Calculated properties

bulk MgF2 (space group P42/mnm), etch reaction MgF2(s) + 2 NH3(g) → Mg(NH2)2(g) + 2 HF(g); RPBE//r2SCAN+rVV10 (remark: only r2SCAN+rVV10 has a lab check's verdict); ΔE_overall per atom removed: 5.67 eV
2H-AlN, (Be_Al + Zr_Al) complex, charge +1, C1 symmetry, atom: the defect's Be, with 3 N as neighbours; PBEsol at r2SCAN's lattice; largest wavenumber from the one-atom partial Hessian (rest of the lattice frozen): 675 1/cm
monoclinic HfO2, (Ca_Hf + H_i) complex, μ_tot(q = +2) = 1 μB, μ_tot(q = +1) = 0 μB; HISS (remark: the same atoms are lower as another defect; the host itself traps this carrier about as well; this method missed its lab check); trap level E_t − E_v (+2/+1): 0.77 eV; trap depth E_c − E_t (+2/+1): 5.81 eV
wurtzite-structured AlN(0001) thin film with ruthenium (0001) top and bottom electrodes shorted together, 8 cation planes thick, hcp Ru strained to fit the film, abrupt single-domain model, with 1 N added for each outermost cation at its top interface, polarized away from the top interface, planes counted from the interface that the polarization points away from; r2SCAN+rVV10 (remark: not checked against measurements); N(E_F) in cation plane 1: 0.0066 per eV per cation; N(E_F) in cation plane 2: 0.0014 per eV per cation; N(E_F) in cation plane 3: 0.00013 per eV per cation; N(E_F) in cation plane 4: 2.5e-05 per eV per cation; N(E_F) in cation plane 5: 6.7e-05 per eV per cation; N(E_F) in cation plane 6: 0.00047 per eV per cation
reaction Ti(C6H6)2* → Ti(cyclo[CCHCHCHCHCH])(C6H6)* + H* on Si/Ti-terminated Ti5Si3(0001); optB88-vdW//rev-vdW-DF2 (remark: the same calculation in rev-vdW-DF2 missed its lab check; the program warned about an electronic state); forward barrier E_a,fwd, referenced to the adsorbed reactant: 0.21 eV; apparent activation barrier, referenced to the gas-phase reactant: -2.30 eV
cubic RhAl (space group Pm-3m), Si solute, chemical potentials bounded by the elemental phases or spontaneous vacancy formation, competing compounds not considered; PBEsol on r2SCAN geometries (remark: the same calculation in r2SCAN missed its lab check); activation energy for Al-vacancy-mediated diffusion at equilibrium under Rh-rich conditions, referenced to the most stable site: 1.99 eV; equilibrium activation energy for diffusion by the Al vacancy mechanism, relative to its most stable site (Al-rich limit): 3.92 eV
gas-phase reaction TiCl4 + CH3CH2OH → Ti(CH3CH2O)Cl3 + HCl; ωB97M-V//ωB97X-D3(BJ) (remark: this method missed its lab check on activation energies); 298 K activation enthalpy for the singlet channel measured from the separated-reactant asymptote: 13.8 kJ mol⁻¹
AlSb (F-43m) with a substitutional carbon concentration of 1.1×10²¹ cm⁻³ (6.25% of the aluminum sublattice), periodic impurity array (q = 0), undoped r2SCAN+rVV10 latt. params., w/o SOC; HSE06 on r2SCAN geometries (remark: not checked against measurements; one dopant per cell can't show mixed charge states); free carriers per dopant in the host bands: 0.00
amorphous mixed oxide of indium, gallium and zinc in the atomic proportions 1:3:2, O atom (bonded to 2 In and 2 Ga; 3.81 Å from the defect) at interstitial H (charge +1; as a hydroxyl; nearest metals Ga at 2.4 Å, Ga at 2.5 Å, Ga at 2.5 Å, Zn at 2.6 Å and In at 3.1 Å); DFT (r2SCAN) (remark: such values missed their lab check; a learned potential made the glass); ¹⁷O quadrupole coupling constant (C_Q): 4.38 MHz; electric field gradient asymmetry parameter: 0.25
alpha-quartz SiO2 (space group P3221), F on O's site next to Hf on Si's site, net spin 1 μB at charge 0 and 0 μB at charge -1, in a metastable form at charge 0; r2SCAN + one-dimensional multiphonon theory with HSE06 coupling (remark: one charge is never the lowest (negative U); it has rearranged away from the named sites; one vibration describes it poorly; depends on where the coupling is taken; such values missed their lab check badly, and real capture can be far faster); σ_n(T = 300 K) for direct multiphonon capture of an electron at a defect of charge 0: 3.7e-14 cm²
arsenic vacancy with N added, close to the interface between Al2O3 and As-terminated In0.5Ga0.5As(001), d = 1.1 Å into In0.5Ga0.5As, interface 1: upper As-term. In0.5Ga0.5As(001)/Al2O3; HISS (remark: one site in one model; not checked against measurements); E_b(N) at constant q = 0 (vs. free N atom, E_b > 0 means bound): 5.59 eV; binding energy with respect to free atomic nitrogen (positive if favorable) for a Fermi level at the In0.5Ga0.5As valence band edge: 3.66 eV; N binding energy relative to the gas-phase atom (positive when bound, E_F midway between the VBM and CBM of In0.5Ga0.5As): 4.86 eV; binding energy relative to an isolated N atom with the Fermi level at the conduction band minimum of In0.5Ga0.5As (positive = bound): 5.28 eV
amorphous mixed oxide of indium, gallium and zinc in the atomic proportions 3:1:1, O atom (bonded to 3 In and 1 Ga; 3.55 Å from the defect) at interstitial H (charge +1; as a hydroxyl; nearest metals Zn at 2.3 Å, In at 2.6 Å, In at 2.6 Å, In at 2.6 Å and In at 3.0 Å); LAK on r2SCAN geometries (remark: such values missed their lab check; a learned potential made the glass; the structure isn't a minimum in HSE06; includes a lasting rearrangement of the glass; the sign means little, as η is near 1); ¹⁷O quadrupole coupling constant (C_Q): 1.87 MHz
the gas-phase dissociative electron attachment e⁻ + SF5Br → SF5⁻ + Br; CCSD(T)//ωB97X-D3(BJ) (remark: not checked against measurements); E_th (thermochemical, 0 K): -2.10 eV
Ge(110) slab with H atoms on the remaining surface sites, band of the bend of GeH bonded to three Ge (2 modes per cell) beside the reacting site before the step PH3(g) → PH2* + H* (at two bonded surface atoms (bare Ge and bare Ge)), cell covering 1.4 square nanometres; r2SCAN+rVV10; harmonic wave number of the lowest-energy mode in the band: 566 1/cm; upper end of the band's harmonic frequency range: 580 1/cm
zinc blende InP, (Mg_In + P_In) complex, charge 0, spin 1/2, about C1 symmetry, nucleus: P with 1 P at 2.27 Å and 3 In at 2.61 to 2.65 Å, 4.05 Å from the atom with the most spin; r2SCAN on HSE06 geometries; Voronoi spin population of the atom: 0.079 electrons
O vacancy with 2 added H atoms near the monoclinic HfO2(001)/amorphous SiO2 interface, d = 0.2 Å from interface 1 into m-HfO2; HISS (remark: one site in one model; a nearby site is lower; a lower state of another sort isn't counted; includes a wider rearrangement of the stack; the same calculation in HSE06 missed its lab check); trap level E_t(+2/0) above E_V of monoclinic HfO2: 4.10 eV